Hf4N12TaZr7 (C2/m); DFT (r2SCAN); rigidity modulus: 161 GPa; elastic modulus: 405 GPa